{"formula": "clean rutile TiO2(110)", "case": "reaction ZnEt2 → ZnEt* + Et* (dissociative adsorption), lateral cell area of 1.15 nm²", "xc": "r²SCAN+rVV10", "remark": "sensitive to the slab's thickness", "product-state bond length of the newly formed Zn–O bond [angstrom]": 1.94, "product-state bond length of the newly formed C–Ti bond [angstrom]": 2.07}